Within B1WC, monoclinic MoCs2O2S2 (space group C2/c, #15) is found to have a calculated min. direct gap of 3.458 eV. rhombohedral WRb3O3F3 (space group R3, #146) was studied in HISS, where its calculated min. direct gap equals 7.126 eV, its shear modulus (VRH average) equals 13.60 GPa, its E_VRH equals 35.81 GPa, its elastic constant C11 equals 55.89 GPa, its elastic constant C12 equals 28.92 GPa and its elastic constant C13 equals 24.32 GPa. Within hybrid DFT (HSE06), orthorhombic calcium trisulfide (space group Aea2, #41) (biaxially strained by -2.25% in the (001) plane) is found to have a calculated min. direct gap of 1.965 eV. Within hybrid DFT (HSE06), La3NbO7 (space group Cmcm) is found to have a calculated min. direct gap of 4.601 eV.